DFT results

Formula	Symmetry	Functional	Remark	Enthalpy of mixing ΔH_mix from the I-43m end members K3MoSe4 and Rb3MoSe4 [meV per atom]
KRb2MoSe4	I-42m	r2SCAN	doubtful: the cell and its end members may not have kept one structure	0.211
RbK2MoSe4	I-42m	MACE-MPA-0 (machine-learned potential)	doubtful: the cell and its end members may not have kept one structure	-0.483